First-principles data

LaLu<sub>5</sub>Al<sub>2</sub>O<sub>12</sub> [Cm, monoclinic] | SevenNet-0 (machine-learned potential) | bulk modulus B 139 GPa
NdNaOS [P4/nmm, tetragonal] | PBEsol | ΔH<sub>f</sub> -2.2 eV per atom
2H-Si<sub>0.5</sub>Ge<sub>0.5</sub> | r2SCAN | ΔH<sub>f</sub> 0.0 eV per atom
ordered Sn<sub>0.5</sub>Ge<sub>0.5</sub>Se<sub>0.5</sub>Te<sub>0.5</sub> [Pmm2, orthorhombic], +1.5% (001) biaxial strain, out-of-plane dimension fixed | PBEsol | lowest ω<sub>opt</sub>(Γ) (< 0 if imaginary) 14.96 cm^-1
C<sub>2</sub>SiN<sub>4</sub> [Pm, monoclinic] | PBEsol | ΔH<sub>f</sub> 0.1 eV per atom
Ga6P4AsSb [Cm] | SevenNet-0 (machine-learned potential) | bulk modulus B 67 GPa
ordered Ga<sub>0.25</sub>Al<sub>0.75</sub>P<sub>0.5</sub>As<sub>0.5</sub> [R3m, rhombohedral] | PBE+D3 | average volume per atom 22 Å³ per atom
ordered Sn<sub>0.125</sub>Ge<sub>0.625</sub>Si<sub>0.25</sub> [P3m1, trigonal], P3m1 ordering, 20% unlike pairs | r2SCAN | lattice parameter a 4.036 Å | lattice parameter c 13.29 Å | mass density 4.766 g/cm3 | mean nearest-neighbour distance 2.440 Å
SnZnO<sub>2</sub> [P4mm, tetragonal] | optB88-vdW | lowest ω<sub>opt</sub>(Γ) (< 0 if imaginary) 160.9 cm^-1
ordered Cd<sub>0.25</sub>Hg<sub>0.75</sub>S<sub>0.25</sub>Te<sub>0.75</sub> [Pmm2, orthorhombic], uniaxial strain ε = +2.25% along [100] | PBE | average volume per atom 34 Å³ per atom
ordered Hf<sub>0.5</sub>Zr<sub>0.5</sub>GeO<sub>4</sub> [I-4m2, tetragonal], (001) plane strained biaxially by -1.5% | PBE0@PBE | theoretical bandgap energy 7.0 eV
Sn<sub>3</sub>SeTe<sub>2</sub> [C2/m, monoclinic], same cell size and shape as Ge<sub>3</sub>SeTe<sub>2</sub> | PBEsol | near-Fermi-level density of states (DOS, window half-width ≈ 0.4 eV) 0.175 states/eV per atom
VWMoS<sub>6</sub>, 2D form | LDA | workfunction 6.0 eV
Ta3Ti5Si8 [Pmm2] | PET-OMat-S (machine-learned potential) | lowest ω<sub>opt</sub>(Γ) (< 0 if imaginary) 47.33 cm^-1
lanthanum yttrium oxide [P3m1, trigonal] | GW (G0W0@PBEsol) | theoretical min. direct gap 6.139 eV
Sc<sub>3</sub>NbN<sub>4</sub> [Pm-3m, cubic] | PBEsol | lowest ω<sub>opt</sub>(Γ) (< 0 if imaginary) 228.3 cm^-1
ordered In<sub>0.125</sub>Al<sub>0.875</sub>N [Cm, monoclinic] | PBEsol | average volume per atom 11 Å³ per atom
ordered Ti<sub>0.5</sub>Zr<sub>0.5</sub>N [P4/mmm, tetragonal] | PBE | near-Fermi-level density of states (DOS, window half-width ≈ 0.2 eV) 0.425 states/eV per atom | average Fermi velocity 7.206 10⁵ m/s
Na2ZnSnO4 [P1] | MACE-MPA-0+D3(BJ) (machine-learned potential) | G<sub>VRH</sub> 56.84 GPa | E<sub>VRH</sub> 143.5 GPa | largest normal-mode wavenumber at the simulation cell's Brillouin-zone center 593.4 cm^-1 | energy relative to the C2/m ordering 12.56 meV atom⁻¹ | VRH Poisson's ratio 0.262 | longitudinal sound speed in the polycrystalline material 5.796 km s⁻¹
ordered In<sub>0.5</sub>Al<sub>0.5</sub>P<sub>0.5</sub>Sb<sub>0.5</sub> [P3m1, trigonal] | PBE+D3(BJ) | lowest ω<sub>opt</sub>(Γ) (< 0 if imaginary) 46.92 cm^-1
Heusler Co2MnSb [Fm-3m] | LDA (remark: doubtful) | near-Fermi-level density of states (DOS, window half-width ≈ 0.2 eV) 0.875 states/eV per atom | spin polarization ratio near the Fermi energy -44.79 %
nickel diantimonide [Pnnm, orthorhombic], (001) plane strained biaxially by +1.2% | PBE | theoretical bandgap energy 0.0 eV
Ba4Y2ScAlSe10 [#8] | r2SCAN | average volume per atom 30 Å³ per atom
Mo2PS2 [R-3m] | r²SCAN+rVV10 | near-Fermi-level density of states (DOS, window half-width ≈ 0.2 eV) 0.619 states/eV per atom